Simulation summary

MACE-MPA-0 (machine-learned potential) run on Ag6Co3Cu6Ru in Pm, #6 finished: shear modulus (Hill average) = 43.02 GPa, Young's modulus (Hill average) = 115.2 GPa, highest zone-centre vibration of the computed cell = 235.9 cm⁻¹, energy of mixing from Co2Ag3Cu3 and Ru2Ag3Cu3 in the R-3m structure = 1.453 meV/atom, Poisson's ratio (Hill average) = 0.339, longitudinal speed of sound in a polycrystal = 4.326 km/s
PET-MAD-S 1.6 (machine-learned potential) run on MgPtRhSc in F-43m, #216 finished: shear modulus (Hill average) = 42.33 GPa, Young's modulus (Hill average) = 114.3 GPa, elastic constant C11 = 152.7 GPa, elastic constant C12 = 113.8 GPa, elastic constant C44 = 70.75 GPa, Poisson's ratio (Hill average) = 0.350
PET-OMAD-S (machine-learned potential) run on AuPdSn4 in P4/mmm, #123 finished: shear modulus (Hill average) = 10.23 GPa, Young's modulus (Hill average) = 29.39 GPa, elastic constant C11 = 89.71 GPa, elastic constant C12 = 76.77 GPa, elastic constant C13 = 64.78 GPa, elastic constant C33 = 99.91 GPa
MACE-MPA-0 (machine-learned potential) run on ordered Ta0.25Nb0.75Co3 in Im-3m, #229 finished: shear modulus (Hill average) = 111.4 GPa, Young's modulus (Hill average) = 288.8 GPa, highest zone-centre vibration of the computed cell = 258.8 cm⁻¹, energy of mixing from TaCo3 and NbCo3 in the Pm-3m structure = -2.673 meV/atom, Poisson's ratio (Hill average) = 0.297, longitudinal speed of sound in a polycrystal = 6.221 km/s
SevenNet-0 (machine-learned potential) run on Fe4MnV5 in P4/mmm, #123 finished: shear modulus (Hill average) = 30.61 GPa, Young's modulus (Hill average) = 87.41 GPa, elastic constant C11 = 241.2 GPa, elastic constant C12 = 180.7 GPa, elastic constant C13 = 183.2 GPa, elastic constant C33 = 234.8 GPa
PET-OMAD-S (machine-learned potential) run on Ti2V2AlN3 in P63/mmc finished: shear modulus (Hill average) = 129.0 GPa, Young's modulus (Hill average) = 320.9 GPa, elastic constant C11 = 357.9 GPa, elastic constant C12 = 118.3 GPa, elastic constant C13 = 140.0 GPa, elastic constant C33 = 364.9 GPa
DFT-PBEsol run on Mg6O8Sn in Fm-3m, #225 finished: shear modulus (Hill average) = 94.89 GPa, Young's modulus (Hill average) = 230.1 GPa, elastic constant C11 = 229.2 GPa, elastic constant C12 = 85.62 GPa
PET-OMAD-S (machine-learned potential) run on C3Hf2Nb in I4/mmm, #139 finished: shear modulus (Hill average) = 165.2 GPa, Young's modulus (Hill average) = 405.4 GPa, elastic constant C11 = 457.8 GPa, elastic constant C12 = 192.2 GPa, elastic constant C13 = 90.85 GPa, elastic constant C33 = 561.1 GPa
MACE-MPA-0 (machine-learned potential) run on C3Hf4O2Zr2 in C2, #5 finished: shear modulus (Hill average) = 103.2 GPa, Young's modulus (Hill average) = 263.8 GPa, highest zone-centre vibration of the computed cell = 530.4 cm⁻¹, energy of mixing from Zr6C3O2 and Hf6C3O2 in the C2/m structure = 0.325 meV/atom, Poisson's ratio (Hill average) = 0.279, longitudinal speed of sound in a polycrystal = 5.566 km/s
PET-OMat-S (machine-learned potential) run on AlIn4P4Sb in I-4m2, #119 finished: shear modulus (Hill average) = 27.76 GPa, Young's modulus (Hill average) = 71.53 GPa, elastic constant C11 = 97.41 GPa, elastic constant C12 = 27.46 GPa, elastic constant C13 = 44.43 GPa, elastic constant C33 = 79.09 GPa
DFT-PBEsol run on Al4As3P in Pm-3m finished: shear modulus (Hill average) = 31.97 GPa, Young's modulus (Hill average) = 86.09 GPa, energy of mixing from AlAs and AlP in the Fm-3m structure = 14.14 meV/atom, Poisson's ratio (Hill average) = 0.346, longitudinal speed of sound in a polycrystal = 5.626 km/s, transverse speed of sound in a polycrystal = 2.729 km/s
DFT-HSE06 run on Cu2GaInSe4 in I-4, #82 finished: shear modulus (Hill average) = 9.74 GPa, Young's modulus (Hill average) = 25.92 GPa, energy of mixing from CuInSe2 and CuGaSe2 in the I-42m structure = -4.422 meV/atom, Poisson's ratio (Hill average) = 0.331
Tersoff (force field) run on GeSi2 in P4_32_12, #96 finished: shear modulus (Hill average) = 26.56 GPa, Young's modulus (Hill average) = 64.15 GPa, elastic constant C11 = 100.9 GPa, elastic constant C12 = 32.45 GPa, elastic constant C13 = 17.34 GPa, elastic constant C33 = 37.38 GPa
PET-OMat-S (machine-learned potential) run on Cu4Pd in C2/m, #12 finished: shear modulus (Hill average) = 46.98 GPa, Young's modulus (Hill average) = 127.5 GPa, elastic constant C11 = 201.4 GPa, elastic constant C12 = 113.7 GPa, elastic constant C13 = 132.8 GPa, elastic constant C33 = 180.5 GPa
EAM (force field) run on NiAu6Cu5 in Immm finished: shear modulus (Hill average) = 32.74 GPa, Young's modulus (Hill average) = 90.20 GPa, Poisson's ratio (Hill average) = 0.378, longitudinal speed of sound in a polycrystal = 3.327 km/s, transverse speed of sound in a polycrystal = 1.476 km/s, elastic Debye temperature = 204.1 K
PET-MAD-S 1.6 (machine-learned potential) run on C7Hf4NbTa2 in C2/m, #12 finished: shear modulus (Hill average) = 165.7 GPa, Young's modulus (Hill average) = 403.9 GPa, highest zone-centre vibration of the computed cell = 655.1 cm⁻¹, energy of mixing from Hf4Nb3C7 and Hf4Ta3C7 in the C2/m structure = -2.929 meV/atom, Poisson's ratio (Hill average) = 0.219, longitudinal speed of sound in a polycrystal = 6.050 km/s
DFT-HSE06 run on Sr6NiPt in P312 finished: shear modulus (Hill average) = 11.65 GPa, Young's modulus (Hill average) = 29.02 GPa, highest zone-centre vibration of the computed cell = 132.1 cm⁻¹, energy of mixing from Sr3Pt and Sr3Ni in the P6322 structure = 0.343 meV/atom, Poisson's ratio (Hill average) = 0.245, longitudinal speed of sound in a polycrystal = 3.000 km/s
PET-OMat-S (machine-learned potential) run on AlCo3RuTi3 in C222_1, #20 finished: shear modulus (Hill average) = 83.08 GPa, Young's modulus (Hill average) = 214.5 GPa, highest zone-centre vibration of the computed cell = 373.5 cm⁻¹, energy of mixing from Ti3Ru4Al and Ti3Co4Al in the I4/mmm structure = 6.488 meV/atom, Poisson's ratio (Hill average) = 0.291, longitudinal speed of sound in a polycrystal = 6.335 km/s
DFT-PBEsol run on K2NaCrH6 in Fm-3m finished: shear modulus (Hill average) = 21.32 GPa, Young's modulus (Hill average) = 51.33 GPa, elastic constant C11 = 53.27 GPa, elastic constant C12 = 16.66 GPa, elastic constant C44 = 23.61 GPa, largest spin moment on one atom = 2.875 μB
PET-OMat-S (machine-learned potential) run on Ag4S2SeTe3 in Cm, #8 finished: shear modulus (Hill average) = 7.54 GPa, Young's modulus (Hill average) = 21.29 GPa, highest zone-centre vibration of the computed cell = 291.9 cm⁻¹, energy of mixing from Ag2Te2S and Ag2Se2S in the C2/m structure = -0.249 meV/atom, Poisson's ratio (Hill average) = 0.412, longitudinal speed of sound in a polycrystal = 2.927 km/s
SevenNet-0 (machine-learned potential) run on Co3Cr12Ru in Fm-3, #202 finished: shear modulus (Hill average) = 60.19 GPa, Young's modulus (Hill average) = 166.5 GPa, highest zone-centre vibration of the computed cell = 259.3 cm⁻¹, energy of mixing from Cr3Ru and Cr3Co in the Pm-3n structure = -1.872 meV/atom, Poisson's ratio (Hill average) = 0.383, longitudinal speed of sound in a polycrystal = 6.315 km/s
MACE-MPA-0 (machine-learned potential) run on Bi2NiZr4 in I4/mcm, #140 finished: shear modulus (Hill average) = 34.05 GPa, Young's modulus (Hill average) = 87.62 GPa, elastic constant C11 = 107.3 GPa, elastic constant C12 = 40.57 GPa, elastic constant C13 = 44.25 GPa, elastic constant C33 = 151.2 GPa
MACE-MPA-0 (machine-learned potential) run on ScTaO4 (scandium tantalate) in P2_1, #4 finished: shear modulus (Hill average) = 93.43 GPa, Young's modulus (Hill average) = 243.1 GPa, Poisson's ratio (Hill average) = 0.301, longitudinal speed of sound in a polycrystal = 6.765 km/s, transverse speed of sound in a polycrystal = 3.611 km/s, elastic Debye temperature = 536.8 K
SevenNet-0 (machine-learned potential) run on Mo4Pt4Ru4Ta3W in Immm, #71 finished: shear modulus (Hill average) = 49.71 GPa, Young's modulus (Hill average) = 140.2 GPa, highest zone-centre vibration of the computed cell = 178.8 cm⁻¹, energy of mixing from WMoRuPt and TaMoRuPt in the Pmmm structure = 4.099 meV/atom, Poisson's ratio (Hill average) = 0.410, longitudinal speed of sound in a polycrystal = 4.636 km/s
EAM (force field) run on Co2Ni7 in P-31m, #162 finished: shear modulus (Hill average) = 80.12 GPa, Young's modulus (Hill average) = 209.2 GPa, elastic constant C11 = 312.7 GPa, elastic constant C12 = 125.2 GPa, elastic constant C13 = 100.1 GPa, elastic constant C33 = 336.2 GPa
PET-OMat-S (machine-learned potential) run on Cu2Fe4Hf3Zr in P1, #1 finished: shear modulus (Hill average) = 44.19 GPa, Young's modulus (Hill average) = 120.4 GPa, highest zone-centre vibration of the computed cell = 277.8 cm⁻¹, energy of mixing from Zr2Fe2Cu and Hf2Fe2Cu in the C2/c structure = 1.163 meV/atom, Poisson's ratio (Hill average) = 0.362, longitudinal speed of sound in a polycrystal = 4.409 km/s
PET-OMat-S (machine-learned potential) run on SiTa4V in Amm2, #38 finished: shear modulus (Hill average) = 43.57 GPa, Young's modulus (Hill average) = 121.2 GPa, highest zone-centre vibration of the computed cell = 288.9 cm⁻¹, energy of mixing from V5Si and Ta5Si in the Cmmm structure = 22.7 meV/atom, Poisson's ratio (Hill average) = 0.391, longitudinal speed of sound in a polycrystal = 4.265 km/s
SevenNet-0 (machine-learned potential) run on La2IrAg in R-3m finished: shear modulus (Hill average) = 13.50 GPa, Young's modulus (Hill average) = 37.60 GPa, elastic constant C11 = 72.42 GPa, elastic constant C12 = 50.34 GPa, elastic constant C13 = 50.48 GPa, elastic constant C33 = 78.52 GPa
PET-MAD-S 1.6 (machine-learned potential) run on Fr2LiNa3P2 in Pm, #6 finished: shear modulus (Hill average) = 6.75 GPa, Young's modulus (Hill average) = 18.05 GPa, highest zone-centre vibration of the computed cell = 310.1 cm⁻¹, energy of mixing from FrNa2P and FrLi2P in the Pmmn structure = 27.81 meV/atom, Poisson's ratio (Hill average) = 0.336, longitudinal speed of sound in a polycrystal = 2.629 km/s
SevenNet-l3i5 (machine-learned potential) run on CdCsF5KRb in Imm2, #44 finished: shear modulus (Hill average) = 13.29 GPa, Young's modulus (Hill average) = 34.80 GPa, highest zone-centre vibration of the computed cell = 394.7 cm⁻¹, energy of mixing from CsK2CdF5 and CsRb2CdF5 in the Immm structure = 2.295 meV/atom, Poisson's ratio (Hill average) = 0.309, longitudinal speed of sound in a polycrystal = 3.462 km/s
MACE-MPA-0 (machine-learned potential) run on NbNi8 in I4/mmm, #139 finished: shear modulus (Hill average) = 86.38 GPa, Young's modulus (Hill average) = 227.9 GPa, elastic constant C11 = 354.4 GPa, elastic constant C12 = 102.3 GPa, elastic constant C13 = 174.3 GPa, elastic constant C33 = 281.4 GPa
MACE-MPA-0 (machine-learned potential) run on CaNiSrZn in R3m, #160 finished: shear modulus (Hill average) = 12.45 GPa, Young's modulus (Hill average) = 32.19 GPa, elastic constant C11 = 52.04 GPa, elastic constant C12 = 22.81 GPa, elastic constant C13 = 13.64 GPa, elastic constant C33 = 35.41 GPa